ZnK2MgH5F in I4mm, no. 107; DFT (PBEsol) (remark: doubtful); ⟨ε$_{∞}$⟩ 4.039; mean long-wavelength refractive index 2.010
Zn$_{3}$Mg$_{3}$SSe$_{2}$Te$_{3}$ in Pm, monoclinic; DFT (r2SCAN); ⟨ε$_{∞}$⟩ 5.742; mean long-wavelength refractive index 2.396
PbCa$_{3}$S$_{4}$ in P4/mmm, tetragonal, 6 GPa; DFT (LDA) (remark: doubtful); ⟨ε$_{∞}$⟩ 8.872; mean long-wavelength refractive index 2.979
ZnLiPSe$_{4}$ in I$\bar{4}$, tetragonal; EV93; ⟨ε$_{∞}$⟩ 5.410; mean long-wavelength refractive index 2.326